Simulation summary

1. TiV$_2$O$_6$ (space group Pbcn, No. 60): r2SCAN+U enthalpy of formation -2.73 eV/atom
2. Mn$_3$CoP$_3$ (space group Pnma, No. 62): r2SCAN+rVV10 enthalpy of formation -0.52 eV/atom
3. BaTi$_3$Ga$_5$ (space group P6/mmm, No. 191): DFT (r2SCAN) enthalpy of formation -0.38 eV/atom
4. LaMgGaTe$_4$ (space group Ama2, No. 40): r2SCAN+rVV10 enthalpy of formation -1.08 eV/atom
5. Ta$_2$NO$_7$ (space group P$\bar{1}$, No. 2): r2SCAN+rVV10 enthalpy of formation -2.23 eV/atom
6. (H3O)Fe2O(AsF6)4F (space group Pmc21): r2SCAN+U+rVV10 enthalpy of formation -2.17 eV/atom
7. HfCo$_3$ (space group Cmcm, No. 63): DFT (r2SCAN) enthalpy of formation -0.09 eV/atom
8. CuO$_2$ (copper dioxide) (space group Pbca, No. 61): r2SCAN+U enthalpy of formation -0.42 eV/atom
9. Ag$_2$ScSbO$_5$ (space group P2$_1$/c, No. 14): r2SCAN+rVV10 enthalpy of formation -1.74 eV/atom
10. Ti$_5$Te$_6$ (space group P$\bar{3}$m1, No. 164): r2SCAN+rVV10 enthalpy of formation -0.84 eV/atom
11. SnIrTeSe$_6$ (space group P$\bar{3}$1c, No. 163): r2SCAN+rVV10 enthalpy of formation -0.29 eV/atom
12. Ti$_2$Mo$_3$Al$_5$ (space group C2/m, No. 12): DFT (r2SCAN) enthalpy of formation -0.33 eV/atom
13. TiMo2Ga (space group Fm-3m): DFT (r2SCAN) enthalpy of formation 0.08 eV/atom
14. ZrCo$_3$Ge$_3$ (space group Cmcm, No. 63): DFT (r2SCAN) enthalpy of formation -0.27 eV/atom
15. BaNi2Cu2Au2ZnSn2 (space group Cmmm): DFT (r2SCAN) enthalpy of formation -0.15 eV/atom
16. Fe$_5$Si$_2$S (space group P4/nmm, No. 129): DFT (r2SCAN) enthalpy of formation -0.25 eV/atom